Computed values

We ran r2SCAN on rescaled PBEsol geometries on a substrate-free layer, 1.27 nm thick, parallel to the (100) plane of cobalt monoaluminide (Pm-3m, No. 221) (9 atomic layers, symmetric Al termination) (remark: this method missed its lab check on elements' work functions) and found that its work function is 3.71 eV.
We ran vdW-DF2 on SOCl2 adsorbed on bare CoSi2(111), ending in a Si-Co-Si trilayer (coverage 0.91 per nm², reacted: split into SO (on Co and Si) and 2 × Cl (on Co and Si), 2 S-Cl bonds opened) (remark: not checked against measurements; other products may be lower) and found that its E_ads for reactive adsorption from the gas phase (negative if exothermic) is -3.84 eV.
When the third transition state in the aqueous cleavage of the Si-Si bond of Si(OH)2-Si on an edge of a ten-atom cage cut from silicon and capped with H, as on a (100) face (a cluster model of silicon) by HF (3 further explicit waters, etchant at 1 mol/L, associative path; at this point: 2 H transfers) is calculated with B3LYP-D4/C-PCM, the Si(central)–Si(leaving) bond length is 4.154 Å and the imaginary frequency magnitude is 825 cm⁻¹.
When the reaction Hf(OtBu)4 → C16H35HfO4* + H* (by C-H scission; Hf(OtBu)4 = tetrakis(tert-butoxo)hafnium) at a full inhibitor layer of trimethoxy(propyl)silane (bound by Si(nPr)(OMe)3 → SiC5H13O2* + CH2O* + ½ H2; 2.0 per nm²) on bare W(110) (1.48 nm² cell) is calculated with rev-vdW-DF2//r2SCAN+rVV10 (remark: not checked against measurements; the inhibitors move aside, over an unknown barrier), the ΔE_r for forming the adsorbed products from the non-interacting reactants is 0.40 eV.
We ran r²SCAN on an O atom (bonded to 2 In and 2 Zn; to 2 In and 1 Zn without the defect; 2.66 Å from the defect) at an O vacancy holding one H (charge -1; as H on metal; the missing O was bonded to 3 In and 1 Zn; nearest metals Ga at 1.6 Å, In at 1.7 Å, In at 2.4 Å, Zn at 3.0 Å and In at 3.6 Å) in non-crystalline In–Ga–Zn oxide with [In]:[Ga]:[Zn] = 2:1:1 (remark: not checked against measurements; a learned potential made the glass; metals trap two of the electrons, and in HSE06 such forms are almost never as stable as charge +1; without the cell's charged background, about 0.2 eV higher per unit of positive charge; with the core hole its sign may differ) and found that its ΔE_B(O 1s, initial state) with respect to the pristine-film O average is -0.63 eV and its ΔE_B(O 1s, initial state) with respect to the same site in the defect-free cell is 0.10 eV.
When the reaction O-H* + Hf(NMe2)4 → O-Hf(NMe2)3* + HNMe2 (Hf(NMe2)4 = tetrakis(dimethylamido)hafnium) at a full inhibitor layer of chlorotrimethylsilane (bound by SiMe3Cl + H* → SiC3H9* + HCl; 2.5 per nm²) on OH-terminated amorphous HfO2 (6.7 OH nm⁻²) (cell footprint 1.19 nm², gas pressure set to 10 Pa) is calculated with transition-state theory on optB88-vdW//r2SCAN+rVV10 (remark: not checked against measurements; a surface atom is drawn up, over an unknown barrier; from a constrained structure, not a true saddle; one patch of a glass that a learned potential made; the true top may be higher; with estimated vibrations), the log10 of the site-normalized net reaction rate in s⁻¹ at 150 °C, with competing channels neglected is -10.2, the log10 of the site-normalized net reaction rate in s⁻¹ at 250 °C, with competing channels neglected is -9.3 and the log10 of the site-normalized net reaction rate in s⁻¹ at 350 °C, with competing channels neglected is -8.6.
We ran PBEsol at r2SCAN's lattice on N_O in alpha-quartz silicon(IV) oxide (P3_221, No. 154) (defect charge 0, C1 point symmetry) and found that its average distance between the defect N atom and 2 neighboring Si atoms is 1.706 Å.
When a substrate-free layer, 2.31 nm thick, parallel to the (100) plane of iridium (Fm-3m, No. 225) (12 ML, T = 300 K, I ∥ [001]) is calculated with r²SCAN (remark: not checked against measurements), the conductance per unit width in the ballistic limit is 49.8 G₀/nm, the Sharvin conductance per unit area is 1.67 ×10¹⁵ S/m², the area-normalized ballistic conductance relative to bulk is 0.826 and the ratio of electrical conductivity to that of the bulk for a common constant relaxation time is 0.661.
When interstitial oxygen in amorphous indium gallium zinc oxide (In:Ga:Zn = 2:1:2) (at a site where it rests at charge 0 as a peroxide ion, with O bonded to Ga at 1.93 Å, In at 2.32 Å, In at 2.50 Å, and O bonded to Ga at 1.99 Å, Zn at 2.05 Å) is calculated with r²SCAN (remark: a learned potential made the glass; not checked against measurements, and a related check on crystals missed; a single hole may be bound too weakly; one site in one model; includes a lasting rearrangement of the glass), the effective correlation energy U_eff is -0.30 eV.
We ran HSE06 on r2SCAN geometries on an H atom (neighbours Ga at 1.63 Å (which has 4 O), In at 1.93 Å (5 O); nearest O at 2.39 and 2.54 Å) at an O vacancy holding one H (charge -1; as H on metal; the missing O was bonded to 2 In and 2 Ga; nearest metals Ga at 1.8 Å, Ga at 2.2 Å, In at 2.3 Å, In at 2.3 Å and Ga at 3.4 Å) in non-crystalline In–Ga–Zn oxide with [In]:[Ga]:[Zn] = 4:1:1 (remark: such values missed their lab check, which had only other elements; a learned potential made the glass; the structure isn't a minimum in HSE06; it may ionize in a larger cell; metals trap two of the electrons, and in HSE06 such forms are almost never as stable as charge +1) and found that its ²H quadrupole coupling C_Q (eQV_zz/h) is 0.076 MHz and its quadrupolar asymmetry parameter η_Q is 0.26.
We ran r2SCAN ΔSCF on V_N in h-boron nitride (P6_3/mmc, No. 194) (at the measured lattice, charge -1, atom: N with 3 B at 1.43 to 1.48 Å, 2.5 Å from the defect) (remark: such values missed their lab check) and found that its N 1s core-level shift relative to the perfect crystal is -1.32 eV, its initial-state component of the nitrogen 1s XPS chemical shift, referenced to the defect-free host is -1.11 eV and its final-state relaxation contribution to the N 1s BE shift from the perfect-lattice value is -0.21 eV.
When HF2⁻-induced Si–C bond scission in SiF3–CH3 (low-k OSG cluster model) in aqueous solution (2 added explicit waters, c(etchant) = 1 mol/L, along the associative path) is calculated with ωB97M-V/SMD//B3LYP-D4 (remark: this method missed its lab check), the free energy of activation ΔG_act (25 °C, max. rise from reactants or any prior minimum) is 115.2 kJ mol⁻¹, the log10 of the reaction rate per bond in 1/s from the Eyring equation at 25 °C with 1 M etchant is -7.4 and the dilute-limit log k at 25 °C (k = second-order Eyring rate constant per bond in M⁻¹ s⁻¹) is -7.4.
We ran HISS on Os_Ga in wurtzite gallium mononitride (overall spin moment 2 μB when the defect charge is +3, 1 μB when it is +2) (remark: this method missed its lab check) and found that its (+3/+2) charge transition level above the VBM is 0.57 eV and its (+3/+2) charge transition level below the CBM is 3.48 eV.
We ran harmonic transition-state theory on rev-vdW-DF2 on the reaction Ru(PhEt)(chd)* + O* → Ru(PhEt)* + cyclo[CH(O)CH2CH2CHCHCH]* on Ru(10-15) (PhEt: ethylbenzene, chd: 1,3-cyclohexadiene) (remark: this method missed its lab check on barriers; the barrier may be far too high, as the path may not begin at the reactant's lowest pose; the path may not begin at the reactant's pose; DFT didn't follow the whole path) and found that its base-10 logarithm of the per-site reverse rate constant in s⁻¹ at 300 °C and unit coverages is -10.6.
We ran r2SCAN + Boltzmann transport with a constant relaxation time on Lu3Ru2Ge3 (Cmcm, No. 63) (relaxed using the r2SCAN functional, a the shortest axis and c the longest) (remark: this method missed its lab check on Hall coefficients for a constant mean free path; so anisotropic that a polycrystal's value can lie far from the mean) and found that its initial slope dρ_H/dB of the ordinary Hall resistivity for B ∥ a at 295 K (negative if electron-like) is 10.6 ×10⁻¹⁰ m³/C, its ordinary R_H at 295 K (H ∥ b, low-field limit, negative if electron-like) is 11.2 ×10⁻¹⁰ m³/C, its ordinary part of the weak-field Hall coefficient at 295 K for H//c (R_H < 0 if electron-like) is 8.70 ×10⁻¹⁰ m³/C and its ordinary Hall effect (OHE) coefficient averaged over orientations at 295 K (weak field, negative for electrons) is 10.2 ×10⁻¹⁰ m³/C.
We ran r²SCAN on MoSi2 (C11b) (211) twin boundary with Al on Si sites (substitutional at a Si site 2.0 Å from the GB plane, one solute per 0.85 nm²) (remark: not checked against measurements) and found that its solute segregation energy, referenced to a substitutional site in bulk MoSi2 (negative values favour segregation) is -0.02 eV.